At the r2SCAN meta-GGA level, Sr₂TaO₃N (Cmcm, #63) shows a bulk over shear modulus of 1.80, a longitudinal sound speed of 6.00 km/s, a transverse sound speed of 3.39 km/s, a mean sound speed of 3.77 km/s, a Debye temperature of 458 K and a minimum lattice thermal conductivity of 1.2 W/(m K). At the r2SCAN meta-GGA level, LiSbTeO₆ (P3̄1c, #163) shows a bulk over shear modulus of 2.18, a longitudinal sound speed of 4.71 km/s, a transverse sound speed of 2.51 km/s, a mean sound speed of 2.80 km/s, a Debye temperature of 362 K and a minimum lattice thermal conductivity of 1.0 W/(m K). According to r2SCAN meta-GGA, Mn₂Co₃Ga (Cmmm, #65) (remark: metallic, and in good metals electrons carry most of the heat) has a bulk over shear modulus of 1.66, a longitudinal sound speed of 5.97 km/s, a transverse sound speed of 3.45 km/s, a mean sound speed of 3.83 km/s, a Debye temperature of 501 K and a minimum lattice thermal conductivity of 1.4 W/(m K). At the r2SCAN+rVV10 level, Y₄AuTe₂Se (P2/m, #10) (remark: metallic, and in good metals electrons carry most of the heat) shows a bulk over shear modulus of 2.00, a longitudinal sound speed of 4.08 km/s, a transverse sound speed of 2.23 km/s, a mean sound speed of 2.49 km/s, a Debye temperature of 247 K and a minimum lattice thermal conductivity of 0.53 W/(m K). At the r2SCAN meta-GGA level, CaMg₅Zn₂ (Immm, #71) (remark: metallic, and in good metals electrons carry most of the heat) shows a bulk over shear modulus of 1.61, a longitudinal sound speed of 5.19 km/s, a transverse sound speed of 3.02 km/s, a mean sound speed of 3.36 km/s, a Debye temperature of 355 K and a minimum lattice thermal conductivity of 0.79 W/(m K). At the r2SCAN+U level, Ba₃YFe₂O₉ (P3m1, #156) shows a bulk over shear modulus of 2.00, a longitudinal sound speed of 5.76 km/s, a transverse sound speed of 3.16 km/s, a mean sound speed of 3.52 km/s, a Debye temperature of 434 K and a minimum lattice thermal conductivity of 1.2 W/(m K). According to r2SCAN meta-GGA, MgAgAl (Pnma, #62) (remark: metallic, and in good metals electrons carry most of the heat) has a bulk over shear modulus of 2.73, a longitudinal sound speed of 4.64 km/s, a transverse sound speed of 2.30 km/s, a mean sound speed of 2.59 km/s, a Debye temperature of 292 K and a minimum lattice thermal conductivity of 0.74 W/(m K). According to r2SCAN+U, Ba3Cr2ZrO9 (C2) has a bulk over shear modulus of 1.46, a longitudinal sound speed of 6.71 km/s, a transverse sound speed of 4.01 km/s, a mean sound speed of 4.44 km/s, a Debye temperature of 563 K and a minimum lattice thermal conductivity of 1.5 W/(m K). According to r2SCAN meta-GGA, V₈CN₂ (C2/m, #12) (remark: metallic, and in good metals electrons carry most of the heat) has a bulk over shear modulus of 2.28, a longitudinal sound speed of 8.05 km/s, a transverse sound speed of 4.24 km/s, a mean sound speed of 4.74 km/s, a Debye temperature of 630 K and a minimum lattice thermal conductivity of 1.8 W/(m K). According to r2SCAN meta-GGA, BaYSi₂ (Cmcm, #63) (remark: metallic, and in good metals electrons carry most of the heat) has a bulk over shear modulus of 1.30, a longitudinal sound speed of 4.90 km/s, a transverse sound speed of 3.02 km/s, a mean sound speed of 3.33 km/s, a Debye temperature of 330 K and a minimum lattice thermal conductivity of 0.67 W/(m K). At the r2SCAN+rVV10 level, Sr₄Pt (Cmce, #64) (remark: metallic, and in good metals electrons carry most of the heat) shows a bulk over shear modulus of 1.80, a longitudinal sound speed of 2.75 km/s, a transverse sound speed of 1.55 km/s, a mean sound speed of 1.73 km/s, a Debye temperature of 144 K and a minimum lattice thermal conductivity of 0.26 W/(m K). At the r2SCAN meta-GGA level, Y₂V₂Si₂C (C2/m, #12) (remark: metallic, and in good metals electrons carry most of the heat) shows a bulk over shear modulus of 1.55, a longitudinal sound speed of 6.82 km/s, a transverse sound speed of 4.01 km/s, a mean sound speed of 4.44 km/s, a Debye temperature of 515 K and a minimum lattice thermal conductivity of 1.2 W/(m K). According to r2SCAN meta-GGA, CaLa₂SnC (P4/mmm, #123) (remark: metallic, and in good metals electrons carry most of the heat) has a bulk over shear modulus of 1.34, a longitudinal sound speed of 4.72 km/s, a transverse sound speed of 2.89 km/s, a mean sound speed of 3.19 km/s, a Debye temperature of 315 K and a minimum lattice thermal conductivity of 0.64 W/(m K). At the r2SCAN+U level, BaMoF₅ (C2/c, #15) shows a bulk over shear modulus of 3.39, a longitudinal sound speed of 4.39 km/s, a transverse sound speed of 2.02 km/s, a mean sound speed of 2.28 km/s, a Debye temperature of 251 K and a minimum lattice thermal conductivity of 0.65 W/(m K). According to r2SCAN+rVV10, Th(SO₄)(TeO₃) (P2₁/c, #14) has a bulk over shear modulus of 1.68, a longitudinal sound speed of 4.09 km/s, a transverse sound speed of 2.35 km/s, a mean sound speed of 2.61 km/s, a Debye temperature of 325 K and a minimum lattice thermal conductivity of 0.86 W/(m K). According to r2SCAN meta-GGA, Ba₂MgAgZn₂ (Ibam, #72) (remark: metallic, and in good metals electrons carry most of the heat) has a bulk over shear modulus of 2.62, a longitudinal sound speed of 2.71 km/s, a transverse sound speed of 1.36 km/s, a mean sound speed of 1.52 km/s, a Debye temperature of 146 K and a minimum lattice thermal conductivity of 0.31 W/(m K). According to r2SCAN meta-GGA, ordered Hf₀.₅Ti₀.₅Fe (Fm3̄m, #225) (remark: metallic, and in good metals electrons carry most of the heat) has a bulk over shear modulus of 1.84, a longitudinal sound speed of 5.74 km/s, a transverse sound speed of 3.22 km/s, a mean sound speed of 3.59 km/s, a Debye temperature of 443 K and a minimum lattice thermal conductivity of 1.2 W/(m K). According to r2SCAN meta-GGA, La₄Rh₂Au (I4̄2d, #122) (remark: metallic, and in good metals electrons carry most of the heat) has a bulk over shear modulus of 4.81, a longitudinal sound speed of 2.95 km/s, a transverse sound speed of 1.19 km/s, a mean sound speed of 1.35 km/s, a Debye temperature of 133 K and a minimum lattice thermal conductivity of 0.33 W/(m K). At the r2SCAN+U level, Mg₂InWO₆ (P1, #1) shows a bulk over shear modulus of 2.10, a longitudinal sound speed of 6.44 km/s, a transverse sound speed of 3.48 km/s, a mean sound speed of 3.88 km/s, a Debye temperature of 517 K and a minimum lattice thermal conductivity of 1.5 W/(m K). At the r2SCAN meta-GGA level, Ca₃Ga₂ (Immm, #71) (remark: metallic, and in good metals electrons carry most of the heat) shows a bulk over shear modulus of 1.51, a longitudinal sound speed of 4.55 km/s, a transverse sound speed of 2.70 km/s, a mean sound speed of 2.99 km/s, a Debye temperature of 296 K and a minimum lattice thermal conductivity of 0.61 W/(m K). According to r2SCAN meta-GGA, YScRu₄ (F4̄3m, #216) (remark: metallic, and in good metals electrons carry most of the heat) has a bulk over shear modulus of 5.79, a longitudinal sound speed of 5.03 km/s, a transverse sound speed of 1.88 km/s, a mean sound speed of 2.14 km/s, a Debye temperature of 248 K and a minimum lattice thermal conductivity of 0.74 W/(m K). At the r2SCAN+rVV10 level, Y₂SnBi (Cmcm, #63) (remark: metallic, and in good metals electrons carry most of the heat) shows a bulk over shear modulus of 1.84, a longitudinal sound speed of 3.93 km/s, a transverse sound speed of 2.20 km/s, a mean sound speed of 2.45 km/s, a Debye temperature of 237 K and a minimum lattice thermal conductivity of 0.49 W/(m K). At the r2SCAN+rVV10 level, KCaBr₃ (potassium calcium bromide) (Pnma, #62) shows a bulk over shear modulus of 2.10, a longitudinal sound speed of 3.31 km/s, a transverse sound speed of 1.79 km/s, a mean sound speed of 1.99 km/s, a Debye temperature of 186 K and a minimum lattice thermal conductivity of 0.38 W/(m K). At the r2SCAN meta-GGA level, Sc₃OsC₄ (C2/m, #12) (remark: metallic, and in good metals electrons carry most of the heat) shows a bulk over shear modulus of 1.54, a longitudinal sound speed of 7.50 km/s, a transverse sound speed of 4.42 km/s, a mean sound speed of 4.90 km/s, a Debye temperature of 645 K and a minimum lattice thermal conductivity of 1.8 W/(m K). According to r2SCAN meta-GGA, HfZr2NiPt2Al3 (Amm2) (remark: metallic, and in good metals electrons carry most of the heat) has a bulk over shear modulus of 2.04, a longitudinal sound speed of 5.29 km/s, a transverse sound speed of 2.88 km/s, a mean sound speed of 3.21 km/s, a Debye temperature of 372 K and a minimum lattice thermal conductivity of 0.93 W/(m K). According to r2SCAN meta-GGA, Na17Al5O16 (Cm) has a bulk over shear modulus of 1.72, a longitudinal sound speed of 6.77 km/s, a transverse sound speed of 3.87 km/s, a mean sound speed of 4.30 km/s, a Debye temperature of 542 K and a minimum lattice thermal conductivity of 1.4 W/(m K). At the r2SCAN meta-GGA level, SrGeO3 (Pm-3m) shows a bulk over shear modulus of 1.41, a longitudinal sound speed of 7.72 km/s, a transverse sound speed of 4.66 km/s, a mean sound speed of 5.15 km/s, a Debye temperature of 689 K and a minimum lattice thermal conductivity of 1.9 W/(m K). According to r2SCAN meta-GGA, Sr2HoCu2GaO7 (Ima2) has a bulk over shear modulus of 1.92, a longitudinal sound speed of 5.71 km/s, a transverse sound speed of 3.16 km/s, a mean sound speed of 3.52 km/s, a Debye temperature of 448 K and a minimum lattice thermal conductivity of 1.2 W/(m K). According to r2SCAN+rVV10, C₁₀H₁₄O₃ (P2₁, #4) has a bulk over shear modulus of 2.27, a longitudinal sound speed of 3.69 km/s, a transverse sound speed of 1.95 km/s, a mean sound speed of 2.18 km/s, a Debye temperature of 324 K and a minimum lattice thermal conductivity of 1.1 W/(m K). At the r2SCAN+rVV10 level, Ag₄TiTe₄ (I4̄2m, #121) shows a bulk over shear modulus of 3.67, a longitudinal sound speed of 3.12 km/s, a transverse sound speed of 1.39 km/s, a mean sound speed of 1.57 km/s, a Debye temperature of 153 K and a minimum lattice thermal conductivity of 0.35 W/(m K). According to r2SCAN meta-GGA, Au₂ZnAl (P4mm, #99) (remark: metallic, and in good metals electrons carry most of the heat) has a bulk over shear modulus of 2.91, a longitudinal sound speed of 3.69 km/s, a transverse sound speed of 1.79 km/s, a mean sound speed of 2.01 km/s, a Debye temperature of 236 K and a minimum lattice thermal conductivity of 0.63 W/(m K). At the r2SCAN meta-GGA level, YPt₃As (I4mm, #107) (remark: metallic, and in good metals electrons carry most of the heat) shows a bulk over shear modulus of 3.31, a longitudinal sound speed of 4.16 km/s, a transverse sound speed of 1.93 km/s, a mean sound speed of 2.17 km/s, a Debye temperature of 246 K and a minimum lattice thermal conductivity of 0.64 W/(m K).